Calculated properties

polar orthorhombic ZrO2 (Pca2₁) with N on 6.25% of anion sites, charge-compensated by vacancies on 3.12% of O sites, at zero stress, Zr32O58N4 supercell without domain walls, tensor axes: 1 long axis, 3 along P (P = 0 in fluorite) / HSE (remark: not checked against measurements; the polar phase is strongly distorted; a more distorted form of the stress-free polar phase is lower) / second-order elastic constant C11 347 GPa / second-order elastic constant C22 428 GPa / second-order elastic constant C33 422 GPa / second-order elastic constant C23 139 GPa / second-order elastic constant C13 102 GPa / second-order elastic constant C12 133 GPa
isolated system of one neutral calcium atom and one neutral krypton atom, lowest electronic state obtained, classical binary collision, repulsive part of the potential only, energy in the centre-of-mass frame / scalar-relativistic r2SCAN (remark: not checked against measurements) / cross section for momentum transfer at an energy of 100 eV 4.47 Å² / cross section for momentum transfer at an energy of 300 eV 2.54 Å² / cross section for momentum transfer at an energy of 1000 eV 1.21 Å² / cross section for momentum transfer at an energy of 3000 eV 0.587 Å²
Si(100)-(2×1):H with one H per dimer atom, bis(cyclopentadienyl)dihydridomolybdenum adsorbed, 1.18 nm² surface unit cell / rev-vdW-DF2//r2SCAN+rVV10 (remark: not checked against measurements) / non-dissociative adsorption energy (negative if bound) -0.48 eV
amorphous InGaZnO_x (In/Ga/Zn molar ratio 2/3/1), O atom (bonded to 1 In, 2 Ga and 1 Zn; 3.72 Å from the defect) at interstitial H (charge -1; as H on metal; nearest metals Ga at 1.5 Å, Ga at 1.9 Å, Ga at 3.1 Å, Ga at 3.6 Å and In at 3.8 Å) / r²SCAN (remark: not checked against measurements; a learned potential made the glass; usually not the lowest form at this charge; includes a lasting rearrangement of the glass; without the cell's charged background, about 0.2 eV higher per unit of positive charge; with the core hole its sign may differ) / O 1s binding energy shift in the initial-state approximation, relative to the O mean in the pristine film -0.36 eV / initial-state contribution to the O 1s binding energy shift, referenced to the same atom with no defect present -0.45 eV